Calculations on the reaction Mo((CH3)3CN)2(N(CH3)2)2* → Mo((CH3)3CN)2(N(CH3)2)* + N(CH3)2* on Mo(321) precovered with 3.0 N(CH3)2 per nm² (slab area 1.67 × 10⁻¹⁴ cm² per cell) with optB88-vdW//rev-vdW-DF2 (remark: the same calculation in rev-vdW-DF2 missed its lab check on clean surfaces' barriers; any barrier to entering the layer is left out) yield an apparent activation barrier, referenced to the gas-phase reactant of 0.32 eV. With rev-vdW-DF2, we obtain for the elementary step MoF₅* → MoF₄* + F* on the Si termination of Mo₃Si(110) at 17.7 nm⁻² Mo precoverage (slab area 1.35 × 10⁻¹⁴ cm² per cell) (remark: this method missed its lab check on clean surfaces' barriers; further bonds break past the saddle) an apparent activation barrier, referenced to the gas-phase reactant of -5.76 eV. Calculations on CH₃CHCH₂* ⟶ CH₂CHCH₂* + H* on a 12.7 nm⁻² Pt-precovered, Si-terminated PtSi(011) surface (b < a < c) (slab area 1.58 × 10⁻¹⁴ cm² per cell) with optB88-vdW//rev-vdW-DF2 (remark: the same calculation in rev-vdW-DF2 missed its lab check on clean surfaces' barriers; the layer has a lower arrangement that the search missed; the surface itself rearranges; counts from the reactant's rearranged layer; the layer is metastable) yield an apparent activation barrier, referenced to the gas-phase reactant of -0.46 eV. With optB88-vdW//rev-vdW-DF2, we obtain for the step NH₃* → NH₂* + H* on hfac-precovered Rh(111) (1.3 hfac/nm²) (1.57 nm² cell, hfac: hexafluoroacetylacetonate) (remark: the same calculation in rev-vdW-DF2 missed its lab check on clean surfaces' barriers; any barrier to entering the layer is left out) an apparent activation barrier, referenced to the gas-phase reactant of 0.12 eV.